crystal & case & method & remark & magnetic moment of the Co solute [μB] \\
\hline
substitutional Co on the Al site of the Σ9(221)[1$\bar{1}$0] symmetric tilt grain boundary in CsCl-type RuAl & solute coverage 1.25 atoms/nm² & PBEsol & the functionals differ on the solute's moment & 1.09 \\